Simulation summary

crystal & space group & functional & mean E_vac for a set of vacancies [eV] \\
\hline
ordered Ta₁.₅Nb₀.₅Si & Fmm2 & r²SCAN & 2.75 \\